Computed values

| Compound | Symmetry | Functional | Result |
|---|---|---|---|
| Sr₃Pt₈In | #160 | r²SCAN | interband part of Im ε(ω) at a photon energy of 3 eV 14; interband part of Im ε(ω) at a photon energy of 5 eV 6.1 |
| Sc2C | P-31m | r²SCAN | interband part of Im ε(ω) at a photon energy of 3 eV 8.5; interband part of Im ε(ω) at a photon energy of 5 eV 7.0 |
| Rh₂PtGe₄ | #12 | r²SCAN | interband part of Im ε(ω) at a photon energy of 3 eV 14; interband part of Im ε(ω) at a photon energy of 5 eV 13 |
| Sr₃Pd₈Cu | #160 | r²SCAN | interband part of Im ε(ω) at a photon energy of 0.5 eV 65; interband part of Im ε(ω) at a photon energy of 0.75 eV 37; interband part of Im ε(ω) at a photon energy of 1 eV 37; interband part of Im ε(ω) at a photon energy of 1.25 eV 29; interband part of Im ε(ω) at a photon energy of 1.5 eV 24; interband part of Im ε(ω) at a photon energy of 2 eV 15 |